DFT results

LMBJ gives FrK₃Cl₄ (space group Cmmm, no. 65) a theoretical widest gap near the Fermi level of 7.920 eV and a theoretical gap between filled and empty levels of 7.920 eV.